DFT results

CuNbGeSi in P4/nmm, no. 129 / r2SCAN / absorption of a small sphere in water (400 to 700 nm) 9.4 μm²/μm³ / absorption of a small sphere in water (700 to 1350 nm) 3.1 μm²/μm³
FeTm6Sb2 in P-62m, no. 189 / r2SCAN+rVV10 / absorption of a small sphere in water (400 to 700 nm) 17 μm²/μm³ / absorption of a small sphere in water (700 to 1350 nm) 6.5 μm²/μm³
Al4CuPdY2 in Amm2, no. 38 / r2SCAN / absorption of a small sphere in water (400 to 700 nm) 15 μm²/μm³ / absorption of a small sphere in water (700 to 1350 nm) 4.0 μm²/μm³
Ga2Ag8Mg in C2/m, no. 12 / r2SCAN / absorption of a small sphere in water (400 to 700 nm) 17 μm²/μm³ / absorption of a small sphere in water (700 to 1350 nm) 2.5 μm²/μm³
In3RhSc3Si2 in P-62m, no. 189 / r2SCAN / absorption of a small sphere in water (400 to 700 nm) 9.9 μm²/μm³ / absorption of a small sphere in water (700 to 1350 nm) 4.1 μm²/μm³
Co2Sc2Si in Immm, no. 71 / r2SCAN / absorption of a small sphere in water (400 to 700 nm) 15 μm²/μm³ / absorption of a small sphere in water (700 to 1350 nm) 5.1 μm²/μm³
Tc4ThGe2 in Cmmm, no. 65 / r2SCAN / absorption of a small sphere in water (400 to 700 nm) 6.4 μm²/μm³ / absorption of a small sphere in water (700 to 1350 nm) 2.9 μm²/μm³
Al6Zn2Ag in C2/c, no. 15 / r2SCAN / absorption of a small sphere in water (400 to 700 nm) 3.5 μm²/μm³ / absorption of a small sphere in water (700 to 1350 nm) 0.98 μm²/μm³
Mg4Al3 in P63/m / r2SCAN / absorption of a small sphere in water (400 to 700 nm) 4.4 μm²/μm³ / absorption of a small sphere in water (700 to 1350 nm) 1.1 μm²/μm³
Ga9ZrY2 in P4/mmm, no. 123 / r2SCAN / absorption of a small sphere in water (400 to 700 nm) 11 μm²/μm³ / absorption of a small sphere in water (700 to 1350 nm) 4.2 μm²/μm³
Ga8Ag2Cu in Immm, no. 71 / r2SCAN / absorption of a small sphere in water (400 to 700 nm) 6.7 μm²/μm³ / absorption of a small sphere in water (700 to 1350 nm) 1.8 μm²/μm³
Zn10Cu2Sr in Fmmm, no. 69 / r2SCAN / absorption of a small sphere in water (400 to 700 nm) 12 μm²/μm³ / absorption of a small sphere in water (700 to 1350 nm) 2.9 μm²/μm³
Au2YLa in P4/mmm, no. 123 / r2SCAN / absorption of a small sphere in water (400 to 700 nm) 31 μm²/μm³ / absorption of a small sphere in water (700 to 1350 nm) 7.2 μm²/μm³
PdIr2Y3 in Cmmm, no. 65 / r2SCAN / absorption of a small sphere in water (400 to 700 nm) 25 μm²/μm³ / absorption of a small sphere in water (700 to 1350 nm) 5.4 μm²/μm³
AlZr2Y in Cmcm, no. 63 / r2SCAN / absorption of a small sphere in water (400 to 700 nm) 19 μm²/μm³ / absorption of a small sphere in water (700 to 1350 nm) 5.6 μm²/μm³
In6YCa5 in Immm, no. 71 / r2SCAN / absorption of a small sphere in water (400 to 700 nm) 19 μm²/μm³ / absorption of a small sphere in water (700 to 1350 nm) 6.8 μm²/μm³
HfRhSn in F-43m / r2SCAN / absorption of a small sphere in water (400 to 700 nm) 5.5 μm²/μm³ / absorption of a small sphere in water (700 to 1350 nm) 9.6 μm²/μm³
Sc5As4Te in Immm, no. 71 / r2SCAN / absorption of a small sphere in water (400 to 700 nm) 11 μm²/μm³ / absorption of a small sphere in water (700 to 1350 nm) 5.2 μm²/μm³
YTiAs in P4/nmm / r2SCAN / absorption of a small sphere in water (400 to 700 nm) 16 μm²/μm³ / absorption of a small sphere in water (700 to 1350 nm) 7.0 μm²/μm³
Y4P3Se in I4/mmm, no. 139 / r2SCAN / absorption of a small sphere in water (400 to 700 nm) 9.8 μm²/μm³ / absorption of a small sphere in water (700 to 1350 nm) 15 μm²/μm³
In6NiMgBa2 in R-3m, no. 166 / r2SCAN / absorption of a small sphere in water (400 to 700 nm) 15 μm²/μm³ / absorption of a small sphere in water (700 to 1350 nm) 4.0 μm²/μm³
ZnRh5Mg2As2 in P4/mbm, no. 127 / r2SCAN / absorption of a small sphere in water (400 to 700 nm) 19 μm²/μm³ / absorption of a small sphere in water (700 to 1350 nm) 5.3 μm²/μm³
Y2AuTe in Cmcm / r2SCAN+rVV10 / absorption of a small sphere in water (400 to 700 nm) 23 μm²/μm³ / absorption of a small sphere in water (700 to 1350 nm) 9.6 μm²/μm³
Hf7B4C4 in Immm, no. 71 / r2SCAN / absorption of a small sphere in water (400 to 700 nm) 11 μm²/μm³ / absorption of a small sphere in water (700 to 1350 nm) 5.7 μm²/μm³